RbCu3Se2 (R-3m) by HSE06 → theoretical smallest direct band-gap energy Eg,dir 1.39 eV
cubic Zn2Ge3O8 (#212) by r2SCAN → percentage of the positive CTE contribution offset by negative-Grüneisen modes at 300 K (r2SCAN) 2 %, αV/3 at 300 K (r2SCAN, full QHA) 5.4 ×10⁻⁶ K⁻¹
Y2WO6 (P212121) by r2SCAN → rigidity modulus 67 GPa, Young's modulus 174 GPa
orthorhombic BiCrMoO6 (#33), gap: own, wavelength: 589, thickness: 500 by r²SCAN+U with independent particles and r²SCAN+U's gap, where absorption reaches 1 per μm (remark: by direct transitions alone, 0.19 eV above the indirect gap) → photon energy at α = 1 × 10⁴ cm⁻¹ 1.95 eV